Computed values

Q: What does r2SCAN give for Ag₂AuSb (P4/mmm)?
A: The Ag 4d partial density of states at the Fermi level per eV per Ag atom is 0.052, the Au 5d partial density of states at the Fermi level per eV per Au atom is 0.082, the Sb 5s partial density of states at the Fermi level per eV per Sb atom is 0.045 and the Sb 5p partial density of states at the Fermi level per eV per Sb atom is 0.56.

Q: What does r2SCAN give for WPt₂Cu (P4/mmm)?
A: The W 5d partial density of states at the Fermi level per eV per W atom is 0.78, the Pt 5d partial density of states at the Fermi level per eV per Pt atom is 0.37 and the Cu 3d partial density of states at the Fermi level per eV per Cu atom is 0.13.

Q: What does r2SCAN give for L11 NiCu?
A: The Ni 3d partial density of states at the Fermi level per eV per Ni atom is 0.86 and the Cu 3d partial density of states at the Fermi level per eV per Cu atom is 0.11.

Task: estimate the r2SCAN result for BaScNi₄P₄ (P4/mmm).
Answer: Ba 5d partial density of states at the Fermi level per eV per Ba atom 0.29, Sc 3d partial density of states at the Fermi level per eV per Sc atom 0.49, Ni 3d partial density of states at the Fermi level per eV per Ni atom 0.66 and P 3p partial density of states at the Fermi level per eV per P atom 0.41

Task: estimate the r2SCAN result for VCuGa (I4mm).
Answer: V 3d partial density of states at the Fermi level per eV per V atom 0.79, Cu 3d partial density of states at the Fermi level per eV per Cu atom 0.085, Ga 4s partial density of states at the Fermi level per eV per Ga atom 0.040 and Ga 4p partial density of states at the Fermi level per eV per Ga atom 0.20

Task: estimate the r2SCAN result for TiCrPd₁₄ (P4/mmm).
Answer: Ti 3d partial density of states at the Fermi level per eV per Ti atom 0.37, Cr 3d partial density of states at the Fermi level per eV per Cr atom 1.69 and Pd 4d partial density of states at the Fermi level per eV per Pd atom 1.03

Task: estimate the r2SCAN result for Mg₂AgZn₃ (Fmmm).
Answer: Ag 4d partial density of states at the Fermi level per eV per Ag atom 0.025 and Zn 3d partial density of states at the Fermi level per eV per Zn atom 0.004

Q: What does r2SCAN give for HfPtAl (P-62c)?
A: The Hf 5d partial density of states at the Fermi level per eV per Hf atom is 0.90, the Pt 5d partial density of states at the Fermi level per eV per Pt atom is 0.22 and the Al 3p partial density of states at the Fermi level per eV per Al atom is 0.33.